Calculated properties

* alpha-quartz GeO<sub>2</sub> (space group P3<sub>1</sub>21): DFT (PBEsol) cell parameter a 4.986 Å, length of lattice vector c 5.691 Å; vs measured: a = 4.972, c = 5.648 Å (quartz type)
* BeCdHgSe<sub>3</sub> (11-20) (space group P3m1), 4.1 Å film: HSE06 hybrid DFT ionization potential 6.50 eV